DFT results

Compound, Space group, Case, Method, Remark, Result
tetragonal BaMgSbF, #129, -, PET-OMAD-S (machine-learned potential), without LO-TO splitting, highest Γ-point phonon frequency 272 cm-1
tetragonal Sc-Rh-Ga compound Sc3RhGa2, #123, -, r2SCAN, "doubtful: the k-mesh, or the interpolation on it, may be too coarse", basal-plane ρ_e-ph at 300 K 27.54 μΩ cm; c-axis ρ_e-ph at 300 K 31.60 μΩ cm
wurtzite-derived Mg2SbN3, #36, -1.6% uniaxial strain along [001], HSE06, -, calculated lowest direct bandgap 2.687 eV
trigonal Na3In3SeS5, #157, at 0.5 GPa, r2SCAN, -, lowest zone-centre optic mode frequency (negative when imaginary) 84.02 cm-1